First-principles data

compound  symmetry  case  theory  remark  result
Ta2Nb3N5  C2/m  -  PBEsol  -  formation energy per atom -1.15 eV atom⁻¹
I2 V1  P3̄m1, #164  -  PET-OMat-S+D3(BJ) (machine-learned potential)  -  elastic tensor component C44 9.63 GPa; ν_VRH 0.235
NiAsSe3  C2/m  +3% shear strain between [100] and [010]  rev-vdW-DF2  -  electronic DOS in a window of about ±0.2 eV centered on the Fermi energy 0.595 states/eV per atom; energy relative to the unstrained structure 0.478 meV per atom; shear stress τ 0.232 GPa
Fe1 Ni1 Pd1 Pt1  Pmmm, #47  keeping the FeCoPtNi lattice  revPBE  -  net spin moment 1.11 μ_B/atom
Ca1 Cd1 O6 Zn4  Cm, #8  -  SevenNet-l3i5 (machine-learned potential)  -  B0 108 GPa
Rb2 S3  Cmc2₁, #36  +1% biaxial strain in (100), no Poisson relaxation  LDA  doubtful: the differences between the cells may be largely numerical noise or rounding  electron effective mass 0.64 m_0
WMoPt3Al7  P312  -4.5% biaxial strain in the (11-20) plane  PBE  -  V/N 14.7 A^3/atom
sinoite (Si₂N₂O)  -  -3% isotropic strain within the (010) plane  PBEsol  without LO-TO splitting  highest optical phonon frequency at Γ 1084 cm⁻¹
VBO3  R-3c  on the lattice of AlBO3  HSE06  -  largest on-site spin moment 1.535 Bohr magnetons
InGaAs2  R3m  -1.5% biaxial strain in the (0001) plane  PET-OMAD-S+D3(BJ) (machine-learned potential)  -  V/N 24.2 A^3/atom
Cd2SnSiO6  R3  -  HSE06  -  calculated band gap 3.34 eV
Nb1 S8 W3  Imm2, #44  -2% isotropic strain within the (010) plane  rev-vdW-DF2  -  V/N 17.6 A^3/atom